According to HSEsol, the (100) surface of orthorhombic Ag₄Cu (space group Cmcm, no. 63) (4.0 Å thick layer) has a computed band gap of 0.00 eV.